C1 Hg2 (Fm3̄m, #225) by LAK -> enthalpy of formation 1.90 eV per atom